Compound, Functional, Volumetric mass density [g/cc], Energy relative to the most stable decomposition products [meV/atom], Cohesive energy of the solid [eV/atom], D(EF) [per eV per atom]
parkerite-type Rh3Bi2S2, DFT (r2SCAN), 9.34, 10, 4.23, 0.30